Simulation summary

hybrid organosilica glass (SiCOH) with CH$_{2}$ substituted for one in four bridging oxygens (simulation cell Si$_{32}$C$_{16}$O$_{48}$H$_{32}$), one H2O molecule, TS structure at one cell's bottleneck, ring: 9 Si, 3 C, 6 O, center to nearest atom of undisturbed glass: 0.74 Å, shortest contact: H–H 1.85 Å by r2SCAN+rVV10 (remark: the glass is a bond-switching model) -> highest harmonic frequency of the guest (host atoms fixed) 3830 cm-1, ω$_{harm}$ of the guest (2nd highest mode, fixed host) 3680 cm-1, 3rd highest harmonic eigenfrequency of the guest with the glass immobilised 1590 cm-1, 4th highest harmonic vibrational wavenumber of the guest in the rigid glass 580 cm-1, 5th highest harmonic vibrational wavenumber of the guest in the rigid glass 520 cm-1, 6th highest harmonic vibrational wavenumber of the guest in the rigid glass 240 cm-1
amorphous fluorinated silicon oxide (SiOF) with 7 at.% fluorine (simulation cell Si$_{36}$F$_{8}$O$_{68}$), one H2 molecule, energetically preferred site in one glass model, centered 3.13 Å from the nearest atom of the unperturbed network, closest approach H–O at 2.97 Å, guest at rest by r2SCAN+rVV10 (remark: the glass is a bond-switching model) -> highest harmonic frequency of the guest (host atoms fixed) 4360 cm-1, ω$_{harm}$ of the guest (2nd highest mode, fixed host) 220 cm-1, 3rd highest harmonic eigenfrequency of the guest with the glass immobilised 210 cm-1, 4th highest harmonic vibrational wavenumber of the guest in the rigid glass 170 cm-1, 5th highest harmonic vibrational wavenumber of the guest in the rigid glass 140 cm-1
amorphous SiBCN with 8 at.% H (Si$_{28}$B$_{24}$N$_{54}$C$_{8}$H$_{10}$ model), one CO2 molecule, at the TS, bottleneck of one cell, d(center–nearest atom) = 2.43 Å in the unperturbed host, guest–host d$_{min}$ = 1.92 Å for O···H by r2SCAN+rVV10 (remark: the glass is a bond-switching model; for the intact gas, which may also react with the glass; the gas reacts beyond the saddle) -> highest harmonic frequency of the guest (host atoms fixed) 2160 cm-1, ω$_{harm}$ of the guest (2nd highest mode, fixed host) 1260 cm-1, 3rd highest harmonic eigenfrequency of the guest with the glass immobilised 580 cm-1, 4th highest harmonic vibrational wavenumber of the guest in the rigid glass 450 cm-1, 5th highest harmonic vibrational wavenumber of the guest in the rigid glass 290 cm-1, 6th highest harmonic vibrational wavenumber of the guest in the rigid glass 260 cm-1
non-crystalline SiO$_{2}$, one CH4 molecule, transition state with closest guest–host pair H···O at 2.31 Å, in one cell's bottleneck, bounded by a ring of 9 Si plus 9 O and centred 2.59 Å from the nearest atom of the glass without the guest by r2SCAN+rVV10 (remark: a learned potential made the glass) -> highest harmonic frequency of the guest (host atoms fixed) 3180 cm-1, ω$_{harm}$ of the guest (2nd highest mode, fixed host) 3170 cm-1, 3rd highest harmonic eigenfrequency of the guest with the glass immobilised 3150 cm-1, 4th highest harmonic vibrational wavenumber of the guest in the rigid glass 3040 cm-1, 5th highest harmonic vibrational wavenumber of the guest in the rigid glass 1560 cm-1, 6th highest harmonic vibrational wavenumber of the guest in the rigid glass 1550 cm-1
hydrogenated amorphous carbon (a-C:H) with 36% H (modelled as C96H54), one CO2 molecule, at one cell's lowest site, centred 2.44 Å from the nearest atom of the undisturbed glass, closest contact O to H 2.48 Å, at rest by r2SCAN+rVV10 (remark: the glass is a bond-switching model; for the intact gas, which may also react with the glass) -> 7th highest harmonic vibrational wavenumber of the guest in the rigid glass 80 cm-1, 8th highest harmonic vibrational wavenumber of the guest in the rigid glass 60 cm-1, 9th highest harmonic vibrational wavenumber of the guest in the rigid glass 40 cm-1
Si$_{28}$B$_{6}$P$_{4}$O$_{75}$ model of BPSG with three B and two P for every 14 Si, one CH4 molecule, transition-state geometry, one cell's bottleneck, ring composition 4 Si, 1 B, 2 P, 7 O, center 1.94 Å from the nearest unperturbed host atom, shortest guest–host distance 2.14 Å (H–O) by r2SCAN+rVV10 (remark: the glass is a bond-switching model) -> highest harmonic frequency of the guest (host atoms fixed) 3390 cm-1, ω$_{harm}$ of the guest (2nd highest mode, fixed host) 3320 cm-1, 3rd highest harmonic eigenfrequency of the guest with the glass immobilised 3230 cm-1, 4th highest harmonic vibrational wavenumber of the guest in the rigid glass 3090 cm-1, 5th highest harmonic vibrational wavenumber of the guest in the rigid glass 1610 cm-1, 6th highest harmonic vibrational wavenumber of the guest in the rigid glass 1560 cm-1
OSG (SiCOH) with one methyl group per Si atom (modeled as Si$_{22}$C$_{22}$O$_{33}$H$_{66}$), one Ar atom, energetically preferred site in one glass model, centered 2.22 Å from the nearest atom of the unperturbed network, closest approach Ar–H at 2.74 Å, guest at rest by r2SCAN+rVV10 (remark: the glass is a bond-switching model) -> highest harmonic frequency of the guest (host atoms fixed) 80 cm-1, ω$_{harm}$ of the guest (2nd highest mode, fixed host) 50 cm-1, 3rd highest harmonic eigenfrequency of the guest with the glass immobilised 40 cm-1
amorphous porous organosilicate (SiCOH) with a 2:3 molar ratio of methyl groups to silicon (Si$_{27}$C$_{18}$O$_{45}$H$_{54}$ structural model), one Cl2 molecule, at the TS, bottleneck of one cell, d(center–nearest atom) = 2.71 Å in the unperturbed host, guest–host d$_{min}$ = 2.78 Å for Cl···H by r2SCAN+rVV10 (remark: the glass is a bond-switching model; for the intact gas, which may also react with the glass; what the saddle joins is unconfirmed; the barrier is only a lower bound for its path) -> highest harmonic frequency of the guest (host atoms fixed) 540 cm-1, ω$_{harm}$ of the guest (2nd highest mode, fixed host) 110 cm-1, 3rd highest harmonic eigenfrequency of the guest with the glass immobilised 80 cm-1, 4th highest harmonic vibrational wavenumber of the guest in the rigid glass 80 cm-1, 5th highest harmonic vibrational wavenumber of the guest in the rigid glass 60 cm-1
sp²-bonded a-BN, one NH3 molecule, energetically preferred site in one glass model, centered 2.03 Å from the nearest atom of the unperturbed network, closest approach N–B at 1.53 Å, guest at rest by r2SCAN+rVV10 (remark: the glass is a bond-switching model; bonds of the glass change; for the intact gas, which may also react with the glass) -> 7th highest harmonic vibrational wavenumber of the guest in the rigid glass 960 cm-1, 8th highest harmonic vibrational wavenumber of the guest in the rigid glass 890 cm-1, 9th highest harmonic vibrational wavenumber of the guest in the rigid glass 660 cm-1, 10th highest harmonic vibrational wavenumber of the guest in the rigid glass 440 cm-1, 11th highest harmonic vibrational wavenumber of the guest in the rigid glass 340 cm-1, 12th highest harmonic vibrational wavenumber of the guest in the rigid glass 220 cm-1
amorphous Si$_{36}$N$_{22}$C$_{28}$H$_{54}$ (SiCN:H, [H] = 39 at.%), one HF molecule, at the TS, bottleneck of one cell, d(center–nearest atom) = 1.35 Å in the unperturbed host, guest–host d$_{min}$ = 1.97 Å for H···N by r2SCAN+rVV10 (remark: the glass is a bond-switching model; for the intact gas, which may also react with the glass; what the saddle joins is unconfirmed; the barrier is only a lower bound for its path; a lower path may be missing) -> highest harmonic frequency of the guest (host atoms fixed) 3530 cm-1, ω$_{harm}$ of the guest (2nd highest mode, fixed host) 720 cm-1, 3rd highest harmonic eigenfrequency of the guest with the glass immobilised 570 cm-1, 4th highest harmonic vibrational wavenumber of the guest in the rigid glass 240 cm-1, 5th highest harmonic vibrational wavenumber of the guest in the rigid glass 160 cm-1
non-crystalline TiO$_{2}$, one He atom, energetically preferred site in one glass model, centered 2.49 Å from the nearest atom of the unperturbed network, closest approach He–O at 2.52 Å, guest at rest by r2SCAN+rVV10 (remark: a learned potential made the glass) -> highest harmonic frequency of the guest (host atoms fixed) 320 cm-1, ω$_{harm}$ of the guest (2nd highest mode, fixed host) 280 cm-1, 3rd highest harmonic eigenfrequency of the guest with the glass immobilised 220 cm-1
organosilicate glass (SiCOH) with one methyl group to three Si (modelled as Si30C10O55H30), one NO molecule, at one cell's lowest site, centred 2.65 Å from the nearest atom of the undisturbed glass, closest contact O to H 2.68 Å, at rest by r2SCAN+rVV10 (remark: the glass is a bond-switching model; the search can miss sites where the gas takes an electron or reacts) -> highest harmonic frequency of the guest (host atoms fixed) 1980 cm-1, ω$_{harm}$ of the guest (2nd highest mode, fixed host) 130 cm-1, 3rd highest harmonic eigenfrequency of the guest with the glass immobilised 90 cm-1, 4th highest harmonic vibrational wavenumber of the guest in the rigid glass 80 cm-1, 5th highest harmonic vibrational wavenumber of the guest in the rigid glass 50 cm-1
non-crystalline Nb$_{2}$O$_{5}$, one Ar atom, energetically preferred site in one glass model, centered 2.89 Å from the nearest atom of the unperturbed network, closest approach Ar–O at 2.95 Å, guest at rest by r2SCAN+rVV10 (remark: a learned potential made the glass) -> highest harmonic frequency of the guest (host atoms fixed) 120 cm-1, ω$_{harm}$ of the guest (2nd highest mode, fixed host) 90 cm-1, 3rd highest harmonic eigenfrequency of the guest with the glass immobilised 50 cm-1
amorphous SiC:H dielectric whose H atomic fraction is 42% (represented by Si$_{40}$C$_{44}$H$_{60}$), one HCl molecule, site of lowest insertion energy in one supercell, nearest atom of the unperturbed glass 2.93 Å from its center, tightest contact H–H 1.77 Å, thermal motion neglected by r2SCAN+rVV10 (remark: the glass is a bond-switching model; for the intact gas, which may also react with the glass) -> highest harmonic frequency of the guest (host atoms fixed) 2680 cm-1, ω$_{harm}$ of the guest (2nd highest mode, fixed host) 360 cm-1, 3rd highest harmonic eigenfrequency of the guest with the glass immobilised 300 cm-1, 4th highest harmonic vibrational wavenumber of the guest in the rigid glass 80 cm-1, 5th highest harmonic vibrational wavenumber of the guest in the rigid glass 60 cm-1, 6th highest harmonic vibrational wavenumber of the guest in the rigid glass 40 cm-1
amorphous SiOC (9 at.% C, no H, modeled as Si$_{42}$C$_{10}$O$_{64}$), one NO molecule, transition state with closest guest–host pair N···O at 2.52 Å, in one cell's bottleneck, bounded by a ring of 9 Si plus 9 O and centred 2.42 Å from the nearest atom of the glass without the guest by r2SCAN+rVV10 (remark: the glass is a bond-switching model; the search can miss sites where the gas takes an electron or reacts) -> highest harmonic frequency of the guest (host atoms fixed) 1980 cm-1, ω$_{harm}$ of the guest (2nd highest mode, fixed host) 210 cm-1, 3rd highest harmonic eigenfrequency of the guest with the glass immobilised 170 cm-1, 4th highest harmonic vibrational wavenumber of the guest in the rigid glass 160 cm-1, 5th highest harmonic vibrational wavenumber of the guest in the rigid glass 120 cm-1
amorphous hydrogenated silicon nitride (SiN:H) with 20 atomic percent hydrogen (simulation cell Si$_{44}$N$_{62}$H$_{26}$), one H2O molecule, energetically preferred site in one glass model, centered 2.05 Å from the nearest atom of the unperturbed network, closest approach H–N at 1.86 Å, guest at rest by r2SCAN+rVV10 (remark: the glass is a bond-switching model; for the intact gas, which may also react with the glass) -> highest harmonic frequency of the guest (host atoms fixed) 3590 cm-1, ω$_{harm}$ of the guest (2nd highest mode, fixed host) 3410 cm-1, 3rd highest harmonic eigenfrequency of the guest with the glass immobilised 1600 cm-1, 4th highest harmonic vibrational wavenumber of the guest in the rigid glass 700 cm-1, 5th highest harmonic vibrational wavenumber of the guest in the rigid glass 660 cm-1, 6th highest harmonic vibrational wavenumber of the guest in the rigid glass 530 cm-1
amorphous SiOCN with 11 at.% H (Si$_{40}$O$_{40}$N$_{18}$C$_{10}$H$_{14}$ model), one CO molecule, at one cell's bottleneck, in a ring of 11 Si, 1 C, 3 N and 7 O atoms, centred 2.24 Å from the nearest atom of the undisturbed glass, closest contact C to H 2.34 Å, at the transition state by r2SCAN+rVV10 (remark: the glass is a bond-switching model; for the intact gas, which may also react with the glass) -> highest harmonic frequency of the guest (host atoms fixed) 2150 cm-1, ω$_{harm}$ of the guest (2nd highest mode, fixed host) 220 cm-1, 3rd highest harmonic eigenfrequency of the guest with the glass immobilised 200 cm-1, 4th highest harmonic vibrational wavenumber of the guest in the rigid glass 170 cm-1, 5th highest harmonic vibrational wavenumber of the guest in the rigid glass 130 cm-1
non-crystalline Si$_{4}$O$_{5}$N$_{2}$, one NH3 molecule, TS geometry, bottleneck site of one supercell, within a ring formed by 8 Si, 4 N and 4 O atoms, centred 1.95 Å from the closest atom of the undistorted network, shortest contact H···O = 2.32 Å by r2SCAN+rVV10 (remark: a learned potential made the glass) -> highest harmonic frequency of the guest (host atoms fixed) 3590 cm-1, ω$_{harm}$ of the guest (2nd highest mode, fixed host) 3560 cm-1, 3rd highest harmonic eigenfrequency of the guest with the glass immobilised 3460 cm-1, 4th highest harmonic vibrational wavenumber of the guest in the rigid glass 1640 cm-1, 5th highest harmonic vibrational wavenumber of the guest in the rigid glass 1620 cm-1, 6th highest harmonic vibrational wavenumber of the guest in the rigid glass 1170 cm-1
amorphous SiO2 with one OH group to six Si (modelled as Si36O75H6), one H2 molecule, at one cell's bottleneck, in a ring of 9 Si and 9 O atoms, centred 1.75 Å from the nearest atom of the undisturbed glass, closest contact H to H 2.06 Å, at the transition state by r2SCAN+rVV10 (remark: the glass is a bond-switching model) -> highest harmonic frequency of the guest (host atoms fixed) 4440 cm-1, ω$_{harm}$ of the guest (2nd highest mode, fixed host) 670 cm-1, 3rd highest harmonic eigenfrequency of the guest with the glass immobilised 560 cm-1, 4th highest harmonic vibrational wavenumber of the guest in the rigid glass 490 cm-1, 5th highest harmonic vibrational wavenumber of the guest in the rigid glass 390 cm-1
amorphous GeS2, one Ar atom, at one cell's lowest site, centred 3.35 Å from the nearest atom of the undisturbed glass, closest contact Ar to S 3.40 Å, at rest by r2SCAN+rVV10 (remark: a learned potential made the glass) -> highest harmonic frequency of the guest (host atoms fixed) 90 cm-1, ω$_{harm}$ of the guest (2nd highest mode, fixed host) 60 cm-1, 3rd highest harmonic eigenfrequency of the guest with the glass immobilised 40 cm-1
amorphous Si:H at 10 at.% H concentration (cell composition H$_{12}$Si$_{108}$), one NH3 molecule, site of lowest insertion energy in one supercell, nearest atom of the unperturbed glass 2.73 Å from its center, tightest contact H–H 1.85 Å, thermal motion neglected by r2SCAN+rVV10 (remark: a learned potential made the glass; bonds of the glass change) -> highest harmonic frequency of the guest (host atoms fixed) 3390 cm-1, ω$_{harm}$ of the guest (2nd highest mode, fixed host) 3360 cm-1, 3rd highest harmonic eigenfrequency of the guest with the glass immobilised 3270 cm-1, 4th highest harmonic vibrational wavenumber of the guest in the rigid glass 1580 cm-1, 5th highest harmonic vibrational wavenumber of the guest in the rigid glass 1560 cm-1, 6th highest harmonic vibrational wavenumber of the guest in the rigid glass 1320 cm-1
amorphous InGaZnO4, one H2 molecule, at one cell's lowest site, centred 2.01 Å from the nearest atom of the undisturbed glass, closest contact H to Zn 2.00 Å, at rest by r2SCAN+rVV10 (remark: a learned potential made the glass; for the intact gas, which may also react with the glass) -> highest harmonic frequency of the guest (host atoms fixed) 4040 cm-1, ω$_{harm}$ of the guest (2nd highest mode, fixed host) 800 cm-1, 3rd highest harmonic eigenfrequency of the guest with the glass immobilised 640 cm-1, 4th highest harmonic vibrational wavenumber of the guest in the rigid glass 460 cm-1, 5th highest harmonic vibrational wavenumber of the guest in the rigid glass 300 cm-1, 6th highest harmonic vibrational wavenumber of the guest in the rigid glass 260 cm-1
P-doped silica glass (PSG, atomic P/Si = 1/8, Si$_{32}$P$_{4}$O$_{74}$ supercell), one H2 molecule, energetically preferred site in one glass model, centered 2.94 Å from the nearest atom of the unperturbed network, closest approach H–O at 2.60 Å, guest at rest by r2SCAN+rVV10 (remark: the glass is a bond-switching model) -> highest harmonic frequency of the guest (host atoms fixed) 4360 cm-1, ω$_{harm}$ of the guest (2nd highest mode, fixed host) 310 cm-1, 3rd highest harmonic eigenfrequency of the guest with the glass immobilised 280 cm-1, 4th highest harmonic vibrational wavenumber of the guest in the rigid glass 200 cm-1, 5th highest harmonic vibrational wavenumber of the guest in the rigid glass 130 cm-1
amorphous Si$_{46}$N$_{32}$C$_{26}$H$_{28}$ (SiCN:H, [H] = 21 at.%), one triplet O2 molecule, energetically preferred site in one glass model, centered 2.54 Å from the nearest atom of the unperturbed network, closest approach O–H at 2.47 Å, guest at rest by r2SCAN+rVV10 (remark: the glass is a bond-switching model; the search can miss sites where the gas takes an electron or reacts; for the intact gas, which may also react with the glass) -> highest harmonic frequency of the guest (host atoms fixed) 1610 cm-1, ω$_{harm}$ of the guest (2nd highest mode, fixed host) 80 cm-1, 3rd highest harmonic eigenfrequency of the guest with the glass immobilised 60 cm-1, 4th highest harmonic vibrational wavenumber of the guest in the rigid glass 60 cm-1, 5th highest harmonic vibrational wavenumber of the guest in the rigid glass 40 cm-1, 6th highest harmonic vibrational wavenumber of the guest in the rigid glass 30 cm-1